| Compound | Symmetry | System | Theory | Remark | Seebeck coefficient at 600 K (doping 1e+18 per cm³) [μV/K] | Seebeck coefficient at 600 K (doping 1e+19 per cm³) [μV/K] | Seebeck coefficient at 600 K (doping 1e+20 per cm³) [μV/K] | Seebeck coefficient at 600 K (doping 1e+21 per cm³) [μV/K] |
|---|---|---|---|---|---|---|---|---|
| trigonal TlPt2Se3 | P-3m1, trigonal | holes | r2SCAN + SOC | The undoped crystal's own electrons and holes change the coefficient by 10 μV/K or more up to 10¹⁸ per cm³ at 600 K and up to 10¹⁹ at 900 K, and the second set's often at heavier doping and lower temperature too. Those values hang on the gap, and on giving electrons and holes the same relaxation time. r2SCAN usually makes a gap too narrow. HSE06 gives these bands a gap of 0.92 eV | 580 | 423 | 236 | 86 |